Q: What does r2SCAN+rVV10 with PBEsol's Born charges and ε∞ give for a coherent, periodic multilayer of rock-salt-type MgO and ZnO with layers parallel to (001) (3/1 stacking of cation planes, stress-free, space group P4/mmm, pseudocubic axes a ≤ b, single domain, 0 K, fixed strain) (remark: not checked against measurements; r2SCAN+rVV10 misses the rise in permittivity seen in real (Be,Mg)O films)?
A: The mean static permittivity is 11.8, the static permittivity normal to the layers is 11.5, the static permittivity along a is 11.9, the static permittivity along b is 11.9 and the static permittivity along c is 11.5.

Q: What does r2SCAN+rVV10 with PBEsol's Born charges and ε∞ give for a coherent rutile TiO2/SnO2 multilayer with periodic (101) stacking (1 and 3 cation planes in turn, stress-free, space group Pc, the ideal rutile cell's axes, single domain at 0 K and fixed strain) (remark: this method missed its lab check; undoped rutile TiO2 comes out much too soft)?
A: The mean static permittivity is 24.2, the static permittivity normal to the layers is 14.5, the static permittivity along a is 23.0, the static permittivity along b is 32.6 and the static permittivity along c is 16.8.

Q: What does HSE06 give for (Ca, Ta)-codoped t-HfO2 (P42/nmc) with dopants on 6.25% and 12.5% of cation sites, respectively (relaxed lattice parameters and positions (zero stress), one Hf26Ta4Ca2O64 SQS, no configurational averaging) (remark: the same calculation in r2SCAN+rVV10 missed its lab check; the tetragonal cell is distorted, and is tetragonal only on average)?
A: The mean static permittivity (at fixed strain) is 38.4, the lowest principal static permittivity (at fixed strain) is 17.8, the middle principal static permittivity (at fixed strain) is 43.9 and the highest principal static permittivity (at fixed strain) is 53.4.

Q: What does r2SCAN+rVV10 with PBEsol's Born charges and ε∞ give for perovskite BaTiO3 with 6 Ba replaced by La and 6 Ti by Al in a supercell of 8 formula units (one quasi-random cell, stress-free, space group Ama2, pseudocubic axes a ≤ b ≤ c, single domain at 0 K and fixed strain) (remark: this method missed its lab check)?
A: The mean static permittivity is 34.3, the static permittivity along a is 38.9, the static permittivity along b is 31.9 and the static permittivity along c is 31.9.